Calculated properties

- Ge2As2O [Cmc21]: optB86b-vdW energy of formation -0.39 eV/atom
- In<sub>2</sub>Al<sub>3</sub>As<sub>5</sub> [Imm2]: BLYP+D3(BJ) (remark: doubtful: it includes the strain energy of another functional's geometry) energy of formation -0.47 eV/atom
- Hf<sub>3</sub>Si<sub>5</sub>C<sub>8</sub> [P3m1]: PET-MAD-S 1.6 (machine-learned potential) energy of formation -0.17 eV/atom
- La<sub>4</sub>Se<sub>3</sub>OAt<sub>4</sub> [Cm]: r²SCAN+D3(BJ) energy of formation -2.22 eV/atom
- Eu<sub>10</sub>MgCd [I4/mmm]: DFT-r2SCAN energy of formation -0.10 eV/atom
- indium nitride (InN) [R3m]: PET-OMAD-S (machine-learned potential) energy of formation -0.01 eV/atom; vs experiment: InN (P63mc): formation enthalpy = -0.0911 eV/atom (298 K)
- TiWS<sub>3</sub>Se [P3m1]: HSE06+D3(BJ) energy of formation -1.12 eV/atom
- Fe9Zn2Cd [Cmmm]: DFT-PBEsol (remark: doubtful) energy of formation 0.13 eV/atom
- YWB<sub>4</sub> [P6/mmm]: DFT-PBEsol energy of formation -0.53 eV/atom
- PtCd [P4/nmm]: WC (remark: doubtful: it includes the strain energy of another functional's geometry) energy of formation -0.14 eV/atom
- Cs<sub>2</sub>Rb<sub>2</sub>BeP<sub>2</sub> [R-3m]: WC energy of formation -0.37 eV/atom
- NbTi<sub>2</sub>Ru [P4/mmm]: PET-OMat-S (machine-learned potential) energy of formation -0.36 eV/atom
- NaScPb<sub>2</sub>O<sub>6</sub> [R3]: DFT-r2SCAN energy of formation -1.82 eV/atom
- ScCoNiB<sub>2</sub> [I-4m2]: RPA@r²SCAN energy of formation -0.55 eV/atom
- ZrTi<sub>2</sub>Si<sub>2</sub> [P4/mbm]: PET-OMAD-S (machine-learned potential) energy of formation -0.83 eV/atom
- MgSnO3 [R32]: PBEsol+D3(BJ) (remark: doubtful: it includes the strain energy of another functional's geometry) energy of formation -2.21 eV/atom